Calculated properties

Q: What does GGA-PBEsol give for Bi2LaGaO6 (R3)?
A: The heat of formation is -1.92 eV per atom.

Q: What does r²SCAN give for Rb₂KCu₃P₂ (R3̄m, #166)?
A: The heat of formation is -0.37 eV per atom.